According to rev-vdW-DF2, HCl adsorbed on bare Ir(111) (coverage 0.98 per nm², intact) (remark: at best metastable, as a reacted form is lower in r2SCAN+rVV10) has a shortest bond from adsorbate Cl to surface Ir of 2.70 Å.